DFT results

the reaction CHCCH* → CHCC* + H* on Mo(321)
functional: harmonic transition-state theory on RPBE//rev-vdW-DF2
log10 of the forward rate constant in s⁻¹ at 200 °C: 7.5
log10 of the forward rate constant in s⁻¹ at 300 °C: 8.5
log10 of the forward rate constant in s⁻¹ at 400 °C: 9.3
log10 k_b (s⁻¹ per site, unit coverages) at 300 °C: 2.9

reaction Ru(Me-amd)2* → Ru(CH3NC(CH3)NCH2)(Me-amd)* + H* on Ru(0001), Me-amd: N,N'-dimethylacetamidinate
functional: harmonic transition-state theory on optB88-vdW//rev-vdW-DF2
remark: the same calculation in rev-vdW-DF2 missed its lab check on barriers
log10 of the forward rate constant in s⁻¹ at 200 °C: 8.7
log10 of the forward rate constant in s⁻¹ at 300 °C: 9.5
log10 of the forward rate constant in s⁻¹ at 400 °C: 10.0
log10 k_b (s⁻¹ per site, unit coverages) at 300 °C: 5.5

the reaction Co(CO)2(NO)* → Co(CO)2* + NO* on Al/Co-terminated CoAl(110)
functional: harmonic transition-state theory on optB88-vdW//rev-vdW-DF2
remark: the same calculation in rev-vdW-DF2 missed its lab check on barriers
log10 of the forward rate constant in s⁻¹ at 200 °C: 3.1
log10 of the forward rate constant in s⁻¹ at 300 °C: 4.7
log10 of the forward rate constant in s⁻¹ at 400 °C: 5.8
log10 k_b (s⁻¹ per site, unit coverages) at 300 °C: 4.8

step from cyclo[C(CH2CH3)(O)CHCHCHCH]* and O* (initial state) to cyclo[C(CH2CH3)(O)CHCCHCH]* and OH* (final state) on the Ir(211) facet
functional: harmonic transition-state theory on rev-vdW-DF2
remark: this method missed its lab check on barriers
log10 of the forward rate constant in s⁻¹ at 200 °C, per site at unit coverages: -7.9
log10 of the forward rate constant in s⁻¹ at 300 °C, per site at unit coverages: -4.2
log10 of the forward rate constant in s⁻¹ at 400 °C, per site at unit coverages: -1.7
log10 k_b (s⁻¹ per site, unit coverages) at 300 °C: 1.4